Task: estimate the transition-state theory on rev-vdW-DF2//r2SCAN+rVV10 result for the reaction RuCp2 → C10H9Ru* + H* (by C-H scission, on the surface's metal atoms; RuCp2 = bis(cyclopentadienyl)ruthenium) at a full inhibitor layer of butylphosphonic acid (bound by BuPO3H2 → PC4H10O3* + ½ H2; 5.6 per nm²) on bare TiN(100) slab (surface cell area 1.78 nm², p = 10 Pa) (remark: not checked against measurements; a surface atom is drawn up, over an unknown barrier; from a constrained structure, not a true saddle; its electronic state is in doubt; the final products' energy is unknown; with estimated vibrations).
Answer: log10 of the net rate per site in s⁻¹, ignoring competing reactions (150 °C) -126.3, log10 of the net rate per site in s⁻¹, ignoring competing reactions (250 °C) -102.1 and log10 of the net rate per site in s⁻¹, ignoring competing reactions (350 °C) -85.6

Q: What does transition-state theory on optB88-vdW//r2SCAN+rVV10 give for the reaction O-[C4H12NSi]* + MoO2Br2 → O-MoOBr2(O[C4H12NSi])* at a full inhibitor layer of bis(dimethylamino)dimethylsilane (bound by SiMe2(NMe2)2 + H* → SiC4H12N* + C2H7N; 2.1 per nm²), less one molecule per cell, on a-SiO2 slab with 4.1 surface OH per nm² (surface cell area 1.45 nm², p = 10 Pa) (remark: not checked against measurements; an unconfirmed saddle; one patch of a glass that a learned potential made; the product can fall back, so it assumes a further step that takes 1 s; the reference layer relaxed to a lower form; the slab has a lower form; with estimated vibrations)?
A: The log10 of the net rate per site in s⁻¹, ignoring competing reactions (250 °C) is -9.5, the log10 of the net rate per site in s⁻¹, ignoring competing reactions (400 °C) is -9.1 and the log10 of the net rate per site in s⁻¹, ignoring competing reactions (550 °C) is -10.0.

Task: estimate the transition-state theory on optB88-vdW//r2SCAN+rVV10 result for the reaction [C6H5N]H* + SiH2(NEt2)2 → [C6H5N]SiH2(NEt2)* + HNEt2 (SiH2(NEt2)2 = bis(diethylamino)silane) at a full inhibitor layer of aniline (bound by aniline → C6H6N* + ½ H2; 2.6 per nm²) on bare Mo(110) (1.54 nm² cell, gas at 10 Pa) (remark: not checked against measurements; an unconfirmed saddle; with estimated vibrations).
Answer: log10 of the net rate per site in s⁻¹, ignoring competing reactions (150 °C) -12.3, log10 of the net rate per site in s⁻¹, ignoring competing reactions (250 °C) -10.6 and log10 of the net rate per site in s⁻¹, ignoring competing reactions (350 °C) -9.4

Q: What does transition-state theory on HSE06-D3(BJ)//r2SCAN+rVV10 give for the reaction C4H9S* + H2 → BuSH + H* at a full inhibitor layer of butanethiol (bound by BuSH + OH* → C4H9S* + H2O; 3.0 per nm²) on hydroxylated monoclinic ZrO2 (-111) surface with a bridging OH density of 4.5 nm⁻² (surface cell area 1.33 nm², p = 10 Pa) (remark: r2SCAN+rVV10 missed its lab check on layers' densities and losses; a higher saddle may lie on the way; the loss may only thin the layer; the reference surface relaxed to a lower form; the surface rearranged as it relaxed)?
A: The log10 of the net rate per site in s⁻¹, ignoring competing reactions (150 °C) is -15.9, the log10 of the net rate per site in s⁻¹, ignoring competing reactions (250 °C) is -11.3, the log10 of the net rate per site in s⁻¹, ignoring competing reactions (350 °C) is -8.2 and the log10 of the net rate per site in s⁻¹, ignoring competing reactions (450 °C) is -6.0.

Q: What does transition-state theory on rev-vdW-DF2//r2SCAN+rVV10 give for the reaction MoO2Cl2 → MoO2Cl* + Cl* at a full inhibitor layer of ethanol (bound by EtOH → C2H5O* + H*; 5.1 per nm²), less one molecule per cell, on bare TiSi2 (C54) (001) (surface cell area 1.57 nm², p = 10 Pa) (remark: not checked against measurements; an unconfirmed saddle; other bonds change too; the inhibitors move aside, over an unknown barrier; the product can fall back, so it assumes a further step that takes 1 s; the slab has a lower form; with estimated vibrations)?
A: The log10 of the net rate per site in s⁻¹, ignoring competing reactions (250 °C) is 4.2, the log10 of the net rate per site in s⁻¹, ignoring competing reactions (400 °C) is 1.3 and the log10 of the net rate per site in s⁻¹, ignoring competing reactions (550 °C) is -1.5.

Task: estimate the transition-state theory on rev-vdW-DF2//r2SCAN+rVV10 result for the reaction [C5H7O2]* + Mo(NMe2)4 → NMe2* + [C5H7O2]Mo(NMe2)3 (Mo(NMe2)4 = tetrakis(dimethylamido)molybdenum) at a full inhibitor layer of acetylacetone (enol) (bound by Hacac + NH2* → C5H7O2* + NH3; 3.4 per nm²), less one molecule per cell, on amorphous Si3N4 with surface densities of 4.3 NH2 and 4.3 NH per nm² (surface cell area 1.16 nm², p = 10 Pa) (remark: not checked against measurements; from a constrained structure, not a true saddle; its edge-sharing tetrahedra may be unusually reactive; one patch of a glass that a learned potential made; the final products' energy is unknown; the slab has a lower form; with estimated vibrations).
Answer: log10 of the net rate per site in s⁻¹, ignoring competing reactions (150 °C) -40.7, log10 of the net rate per site in s⁻¹, ignoring competing reactions (250 °C) -33.5 and log10 of the net rate per site in s⁻¹, ignoring competing reactions (350 °C) -28.5

Q: What does transition-state theory on optB88-vdW//r2SCAN+rVV10 give for the reaction [C2H3O2]* + Ru(tmm)(CO)3 → [C2H3O2]Ru(tmm)(CO)2* + CO (Ru(tmm)(CO)3 = tricarbonyl(trimethylenemethane)ruthenium) at a full inhibitor layer of acetic acid (bound by AcOH + OH* → C2H3O2* + H2O; 5.6 per nm²) on Cu native-oxide surrogate, Cu2O(100) with 5.6 bridging OH per square nanometer (surface cell area 1.43 nm², p = 10 Pa) (remark: not checked against measurements; an unconfirmed saddle; the separated products may be too high; with estimated vibrations)?
A: The log10 of the net rate per site in s⁻¹, ignoring competing reactions (150 °C) is -17.0, the log10 of the net rate per site in s⁻¹, ignoring competing reactions (250 °C) is -14.0 and the log10 of the net rate per site in s⁻¹, ignoring competing reactions (350 °C) is -11.9.

Q: What does transition-state theory on r2SCAN+rVV10 give for the reaction [C5H7O2]* + CoCp2 → C5H5* + [C5H7O2]Co(C5H5)* (CoCp2 = bis(cyclopentadienyl)cobalt) at a full inhibitor layer of acetylacetone (enol) (bound by Hacac → C5H7O2* + ½ H2; 2.7 per nm²) on bare (0001) face of cobalt (surface cell area 1.47 nm², p = 10 Pa) (remark: not checked against measurements; a structure isn't fully relaxed; from a constrained structure, not a true saddle; the final products' energy is unknown; with estimated vibrations)?
A: The log10 of the net rate per site in s⁻¹, ignoring competing reactions (150 °C) is -32.3, the log10 of the net rate per site in s⁻¹, ignoring competing reactions (250 °C) is -26.3 and the log10 of the net rate per site in s⁻¹, ignoring competing reactions (350 °C) is -22.3.

Q: What does transition-state theory on ωB97M-V//r2SCAN+rVV10 give for the reaction [C6H13S]* + Mo(CO)6 → [C6H13S]Mo(CO)5* + CO at a full inhibitor layer of hexanethiol (bound by HexSH + OH* → C6H13S* + H2O; 4.5 per nm²), less one molecule per cell, on a-Al2O3 slab with 7.2 surface OH per nm² (surface cell area 1.11 nm², p = 10 Pa) (remark: not checked against measurements; one patch of a glass that a learned potential made; the slab has a lower form; with estimated vibrations)?
A: The log10 of the net rate per site in s⁻¹, ignoring competing reactions (150 °C) is -21.3, the log10 of the net rate per site in s⁻¹, ignoring competing reactions (250 °C) is -17.3 and the log10 of the net rate per site in s⁻¹, ignoring competing reactions (350 °C) is -14.6.

Q: What does transition-state theory on r2SCAN+rVV10 give for the reaction O-H* + Hf(MeCp)2Me(OMe) → O-Hf(MeCp)2(OMe)* + CH4 (Hf(MeCp)2Me(OMe) = methoxo(methyl)bis(methylcyclopentadienyl)hafnium) at a full inhibitor layer of bis(dimethylamino)dimethylsilane (bound by SiMe2(NMe2)2 + H* → SiC4H12N* + C2H7N; 1.7 per nm²), less one molecule per cell, on amorphous HfO2 with 6.7 OH per nm² (1.19 nm² cell, gas at 10 Pa) (remark: not checked against measurements; a spectator ligand has slipped on or left its metal; one patch of a glass that a learned potential made; with estimated vibrations)?
A: The log10 of the net rate per site in s⁻¹, ignoring competing reactions (150 °C) is -8.7, the log10 of the net rate per site in s⁻¹, ignoring competing reactions (250 °C) is -7.4 and the log10 of the net rate per site in s⁻¹, ignoring competing reactions (350 °C) is -7.0.

Task: estimate the transition-state theory on optB88-vdW//r2SCAN+rVV10 result for the reaction MoCl5 → MoCl4* + Cl* at a full inhibitor layer of benzaldehyde (bound by benzaldehyde → C7H5O* + ½ H2; 2.0 per nm²) on bare (110) face of tungsten (surface cell area 1.48 nm², p = 10 Pa) (remark: not checked against measurements; an unconfirmed saddle; other bonds change too; the inhibitors move aside, over an unknown barrier; the product can fall back, so it assumes a further step that takes 1 s; with estimated vibrations).
Answer: log10 of the net rate per site in s⁻¹, ignoring competing reactions (250 °C) -12.8, log10 of the net rate per site in s⁻¹, ignoring competing reactions (400 °C) -10.6 and log10 of the net rate per site in s⁻¹, ignoring competing reactions (550 °C) -11.2

Q: What does transition-state theory on rev-vdW-DF2//r2SCAN+rVV10 give for the reaction CoCp(CO)2 → Co(C5H5)(CO)* + CO* (CoCp(CO)2 = dicarbonyl(cyclopentadienyl)cobalt) at a full inhibitor layer of aniline (bound by aniline → C6H6N* + ½ H2; 1.9 per nm²) on bare (0001) face of ruthenium (surface cell area 1.57 nm², p = 10 Pa) (remark: not checked against measurements; its electronic state is in doubt; the product can fall back, so it assumes a further step that takes 1 s; with estimated vibrations)?
A: The log10 of the net rate per site in s⁻¹, ignoring competing reactions (150 °C) is 4.3, the log10 of the net rate per site in s⁻¹, ignoring competing reactions (250 °C) is 4.2 and the log10 of the net rate per site in s⁻¹, ignoring competing reactions (350 °C) is 3.9.